Calculated properties

regular Ga atom (as a self-trapping site) near the interface of amorphous SiO2 on amorphous InGaZnO4 (model 2), a-InGaZnO₄ side, 6.1 Å from interface 2, site with 4 O nearest neighbors | HISS (remark: one site in one model; shallow levels aren't counted) | stable charge across the gap of amorphous InGaZnO4: 0.00 e
substitutional C on an O site with added F near the amorphous Al₂O₃/amorphous InGaZnO₄ interface, at a depth of 1.2 Å in amorphous InGaZnO₄ from interface 1 | r2SCAN (remark: one site in one model; shallow levels aren't counted; a nearby site is lower; a lower state of another sort isn't counted; includes a wider rearrangement of the stack) | stable charge across the gap of amorphous InGaZnO4: 3 e